Within RPBE on rescaled r²SCAN geometries, cleavage through a sheet of As on Al sites in the (111) plane of Al in Fm-3m (3.63 As per nm² or 1 per 4 primitive cells of the plane, neutral cell, cut between atomic planes 2.30 Å apart) (remark: not checked against measurements) is found to have a change in unrelaxed cleavage energy per As atom with respect to the pristine crystal of -0.48 eV, a rigid-block cohesive strength estimated at the separation of maximum traction in r2SCAN of 9.01 GPa and an estimated change in peak cohesive stress (σ_max − σ_max,pure)/σ_max,pure at the r2SCAN peak-traction opening of -16.7 %.